At the HISS+SOC level, Y2SnSe4 (C2/m) shows a calculated band gap of 1.46 eV. According to HSE12s, V₃Ag (Cmmm, #65) (constrained to the V₃Zn lattice) has a calculated band gap of 0.00 eV. At the GAM level, SnSe2 (I-42d) (-4.5% uniaxial strain along [110]) shows an energy relative to the unstrained cell of 2.703 meV/atom and a uniaxial stress, positive in tension of -0.509 GPa. According to r²SCAN, Pb₂CdSn₂S₅ (R3̄m, #166) (+1.5% equibiaxial strain in (0001)) (remark: without LO-TO splitting) has a highest zone-center phonon of 237 cm⁻¹.